glassy InGaZnO4, In atom (with a share of the trapped electrons; neighbours O at 2.16, 2.18, 2.43 and 2.59 Å; nearest metal Ga at 2.75 Å; 1.73 Å from the defect) at an O vacancy holding one H (charge -1; as H on metal; the missing O was bonded to 1 In, 1 Ga and 1 Zn; nearest metals Ga at 1.4 Å, In at 1.7 Å, Zn at 2.2 Å, Zn at 3.3 Å and In at 3.5 Å) | DFT-r2SCAN (remark: such values missed their lab check, which had only other elements; a learned potential made the glass; metals trap two of the electrons, and in HSE06 such forms are almost never as stable as charge +1) | quadrupole coupling C_Q of ¹¹⁵In: -334 MHz | field-gradient asymmetry η: 0.72